We ran r²SCAN on a neutral Ca vacancy in LiCa3OsO6 (R-3c) (Ca-rich) (remark: ends as Li on Ca's site beside a vacancy of Li) and found that its defect formation enthalpy ΔH_f is 6.6 eV.